When BaPbZr2O6 (Pmm2) (-0.5% uniaxial strain along [010]) is calculated with GGA-PBEsol, the maximum first-shell bond length around barium is 3.131 Å and the mean strain normal to the load axis is 0.126 %. When BaCoF4 (Cmc21) (+1% biaxial strain in the (001) plane) is calculated with r²SCAN, the maximum first-shell bond length around barium is 2.833 Å and the strain perpendicular to the (001) plane is -1.183 %. We ran GGA-PBE on BaTiO3 (Amm2) (-2.4% uniaxial strain along [100]) and found that its maximum first-shell bond length around barium is 3.170 Å and its mean strain normal to the load axis is 1.415 %. We ran LDA on orthorhombic Ba2 In1 Sb1 Se5 (#36) (under biaxial strain of +1.5% in the (001) plane) and found that its maximum first-shell bond length around barium is 3.523 Å and its strain perpendicular to the (001) plane is -1.620 %. We ran GGA-PBEsol on cotunnite-type barium chloride and found that its maximum first-shell bond length around barium is 3.531 Å. When monoclinic ordered Ba0.5Sr0.5Sb2O6 (#10) (under biaxial strain of -1.5% in the (001) plane) is calculated with GGA-PBE, the maximum first-shell bond length around barium is 2.682 Å and the strain perpendicular to the (001) plane is 1.393 %. When orthorhombic Ba3 Hf1 O9 Ti2 (#25) (under biaxial strain of -2.4% in the (100) plane) is calculated with GGA-PBE, the maximum first-shell bond length around barium is 3.004 Å and the strain perpendicular to the (100) plane is 1.526 %. When trigonal Ba3 Nb2 O9 Sr1 (#164) (+6.75% [1-100]/[11-20] shear strain) is calculated with GGA-PBE (remark: doubtful), the maximum first-shell bond length around barium is 3.135 Å. When orthorhombic Ba3 O9 Ti2 Zr1 (#25) (at 1.5 GPa) is calculated with r²SCAN, the maximum first-shell bond length around barium is 2.987 Å and the relative change in volume ΔV/V_0 is -1.026 %. We ran GGA-PBE on orthorhombic ordered Ba1.5Sr0.5Bi (#71) (under biaxial strain of -1.5% in the (010) plane) and found that its maximum first-shell bond length around barium is 4.635 Å and its strain perpendicular to the (010) plane is 0.989 %. We ran GGA-PBEsol on rhombohedral Ba2 La1 O6 Ta1 (#148) (under biaxial strain of -2% in the (0001) plane) (remark: doubtful) and found that its maximum first-shell bond length around barium is 3.100 Å. When orthorhombic Ba2 O6 Sn1 Ti1 (#38) (+1.5% strain applied along the [010] axis) is calculated with GGA-PBEsol, the maximum first-shell bond length around barium is 2.996 Å and the mean strain normal to the load axis is -0.261 %.